DFT results

heavily tellurium-doped 4H-SiC (P6_3mc) with 1.56% carbon-site substitution (7.6×10²⁰ cm⁻³), periodic array of neutral dopants, site beside 4 Si (hexagonal), at the undoped r2SCAN lattice, site symmetry m, no spin-orbit coupling by HSE06 on r²SCAN geometries (remark: not checked against measurements; another form is close in energy, and other methods may prefer it; the valence band edge is ill-defined) => computed mean energy of the second-lowest impurity band in the gap above the valence band edge 2.30 eV, computed onset of the second-lowest impurity band in the band gap above the VBM 1.96 eV, computed upper band edge of the 2nd-lowest gap impurity band above the VB edge 2.42 eV, filling of the second-lowest dopant-induced band in the gap 100 %, percentage of the second-lowest gap impurity band residing on the Te atom 6 %, share on Te's neighbours of the second-lowest impurity band in the gap 25 %
3C-SiC (F-43m) with Ti on 6.25% of the C sites (3.0×10²¹ cm⁻³), periodic array of neutral dopants, at the undoped r2SCAN lattice, site symmetry 3m, no spin-orbit coupling by HSE06 on r²SCAN geometries (remark: not checked against measurements; the valence band edge is ill-defined) => computed mean energy of the second-lowest impurity band in the gap above the valence band edge 1.82 eV, computed onset of the second-lowest impurity band in the band gap above the VBM 1.23 eV, computed upper band edge of the 2nd-lowest gap impurity band above the VB edge 2.06 eV, filling of the second-lowest dopant-induced band in the gap 100 %, percentage of the second-lowest gap impurity band residing on the Ti atom 45 %, share on Ti's neighbours of the second-lowest impurity band in the gap 24 %